DFT results

rhombohedral BiSb (R3m, No. 160) by r2SCAN+D4 -> net magnetization 0.00 Bohr magnetons per atom
triclinic ReMnO₄ (P1̄, No. 2) by r2SCAN+U -> ΔH_f -1.92 eV atom⁻¹
Rb2Fe3U2O10 (P1) by r2SCAN+U -> atomic volume 15.0 Å^3/atom
S2Br2 (Aea2) by r2SCAN+D4 -> ΔH_f -0.04 eV atom⁻¹
tetragonal TaLuO₄ (I4₁/amd, No. 141) by PBE -> ΔH_f -3.10 eV atom⁻¹
rhombohedral CdLiF₃ (R3c, No. 161) by r2SCAN+D4 -> ΔH_f -2.74 eV atom⁻¹
trigonal Zn₂Cu₂Ca₃P₄ (P3̄m1, No. 164) by r2SCAN+rVV10 -> ΔH_f -0.93 eV atom⁻¹
orthorhombic CoTcSi (Pnma, No. 62) by r2SCAN -> maximum local moment m_max 0.56 μ_B, saturation magnetic polarisation J_s 0.00 T, abs(P(E_F)) 0.0 %, ferromagnetic stabilization energy relative to the lowest competing magnetic order -5 meV per magnetic atom
orthorhombic Au₇Rb₃ (Cmmm, No. 65) by PBE -> calculated density 9.48 g/cm³, E_compound − E_competing phases -26 meV/atom, cohesive energy E_c 2.65 eV atom⁻¹, DOS(E_F) 0.23 per eV per atom
Ca3FeO5 (Immm) by r2SCAN+U (remark: the magnetic order is undecided) -> maximum local moment m_max 3.38 μ_B, saturation magnetic polarisation J_s 0.41 T, abs(P(E_F)) 100 %, ferromagnetic stabilization energy relative to the lowest competing magnetic order 3 meV per magnetic atom
trigonal Te₄Se₅ (P3m1, No. 156) by HSE06 -> computed direct gap E_g^dir 0.33 eV
tetragonal U₂MnN₂ (I4/mmm, No. 139) by r2SCAN+rVV10 -> calculated density 10.10 g/cm³, E_compound − E_competing phases 329 meV/atom, cohesive energy E_c 5.93 eV atom⁻¹, DOS(E_F) 0.84 per eV per atom